methyl-terminated amorphous SiO2 with residual OH (2.8 Si-CH3 and 1.4 OH per nm²), a model of SiOCH, reaction O-H* + Cu(dmap)2 → O-Cu(dmap)* + Hdmap (Cu(dmap)2 = bis(1-dimethylamino-2-propoxo)copper) at a full inhibitor layer of (dimethylamino)trimethylsilane (bound by SiMe3(NMe2) + H* → SiC3H9* + C2H7N; 0.7 per nm²), surface cell area 1.45 nm² / r2SCAN+rVV10 (remark: not checked against measurements; one patch of a glass that a learned potential made; the slab may have a lower form) / apparent barrier (transition state vs. separated reactants): -0.28 eV / ΔE‡ (from the adsorbed state): 0.60 eV / ΔE_TS, inhibited minus uninhibited surface, each at its best site: 0.71 eV / ΔE_rxn (separated reactants → adsorbed products): -0.54 eV / ΔE, separated reactants → separated products: 0.72 eV
clean (110) surface of tungsten, reaction [C3H2N2]H* + HfCl4 → [C3H2N2]HfCl3* + HCl at a full inhibitor layer of imidazole (bound by imidazole → C3H3N2* + ½ H2; 6.1 per nm²), surface cell area 1.48 nm² / rev-vdW-DF2//r2SCAN+rVV10 (remark: not checked against measurements) / apparent barrier (transition state vs. separated reactants): 1.20 eV / ΔE‡ (from the adsorbed state): 2.11 eV / ΔE_rxn (separated reactants → adsorbed products): 0.98 eV / ΔE, separated reactants → separated products: 1.22 eV